First-principles data

SnHf3O8 (space group Immm, #71) was studied in PBE, where its calculated E_g^dir equals 2.661 eV.
The (11-20) surface plane of SnGeSSe (space group R3m, #160) (film thickness 6.0 Å) was studied in HSE06@PBE, where its calculated E_g^dir equals 1.728 eV.
zinc silicon nitride (space group R3m, #160) was studied in PBE0@PBE, where its calculated E_g^dir equals 2.748 eV.
A nanosheet of Nb2SeS3Br4 (space group Cm, #8) (2 ML) was studied in optB88-vdW, where its calculated E_g^dir equals 1.337 eV.
Within HSE06, the (100) surface plane of scandium aluminate (space group C2/m, #12) (film thickness 12.5 Å) is found to have a calculated E_g^dir of 6.261 eV.
Within HSE06, Ge2Sb4SeTe7 (space group Cm, #8) (remark: doubtful: the step to a band edge, which was taken from another method's bands, may not hold here) is found to have a calculated E_g^dir of 0.423 eV.
Within r2SCAN+rVV10, KRbAu2 (space group Fm-3m, #225) is found to have a calculated E_g^dir of 1.693 eV.
The (11-20) surface plane of Cs2FI (space group R-3m, #166) (film thickness 9.6 Å) was studied in HSE06@PBE, where its calculated E_g^dir equals 4.340 eV.
2H-tungsten ditelluride (space group P63/mmc, #194) was studied in B3LYP, where its calculated E_g^dir equals 1.763 eV.
The (110) surface of CaGeN2 (space group I-42d) (7.7 Å film) was studied in HSE06@PBE, where its calculated E_g^dir equals 3.161 eV.
PtSnSe (space group P213, #198) was studied in HSE06, where its calculated E_g^dir equals 1.049 eV.
The (11-20) surface of LiAlS2 (space group P3m1) (9.4 Å film) was studied in PBEsol+D3, where its calculated E_g^dir equals 2.520 eV.